Calculated properties

crystal & space group & system & functional & remark & result \\
\hline
NbWSe4 & P-3m1 & on the lattice of NbWS4 & rev-vdW-DF2 & doubtful & electronic DOS in a window of about ±0.4 eV centered on the Fermi energy 0.402 states/eV per atom \\
Sr2HfSnO6 & I4/m & - & DFT (PBEsol) & - & ρ$_{calc}$ 7.072 g/cm3; average distance from each atom to its closest neighbor 2.164 angstrom; cell parameter a 5.698 angstrom; lattice constant c 8.221 angstrom; minimum pair distance r$_{min}$ around Sn sites 2.058 angstrom \\
MnNiP$_{2}$S$_{6}$ & - & isolated sheet & DFT (PBE) & - & cell parameter a 5.938 angstrom; average distance from each atom to its closest neighbor 2.145 angstrom; z$_{max}$ − z$_{min}$ of the atomic positions 3.173 angstrom; distance from manganese to the closest atom in its first coordination shell 2.594 angstrom; longest Mn bond length in the first coordination shell 2.594 angstrom \\
NbZr2O6 & P-3m1 & +3.6% biaxial strain in the (0001) plane & DFT-LDA & doubtful: the average over energy may be far from the value at the Fermi level itself, and can even change the other way & electronic DOS in a window of about ±0.2 eV centered on the Fermi energy 0.658 states/eV per atom \\
Hf$_{4}$SiC & Imma & - & PET-OMAD-S (machine-learned potential) & - & bulk modulus 99 GPa \\
LiHgVF$_{6}$ & P$\bar{3}$1c & - & PBE+U & - & ΔE$_{f}$ -2.73 eV per atom \\
NaBiF2Br2 & P4mm & +1% biaxial strain in the (001) plane & DFT (PBEsol) & - & lowest optical-branch frequency at the BZ center (negative for an imaginary mode) 31.87 cm⁻¹ \\
ScBa$_{2}$BiO$_{6}$ & Cmmm & cell parameters taken from ScPb$_{2}$BiO$_{6}$ & DFT (r2SCAN) & - & average distance from each atom to its closest neighbor 2.225 angstrom; mean bond length between the Ba site and its 3 nearest neighbours 2.822 angstrom \\